Computed values

With harmonic transition-state theory on RPBE//rev-vdW-DF2, we obtain for the reaction cyclo[CH2CH2CH2CHCHCH]* → chd* + H* on Si-terminated hexagonal MoSi2(10-11) (chd: 1,3-cyclohexadiene) a log10 of the rate constant of the forward reaction in s⁻¹ at 200 °C of 1.4, a log10 of the rate constant of the forward reaction in s⁻¹ at 300 °C of 3.3, a log10 of the rate constant of the forward reaction in s⁻¹ at 400 °C of 4.6 and a log10(k_rev/s⁻¹) at 300 °C, per site at unit coverages of 2.4.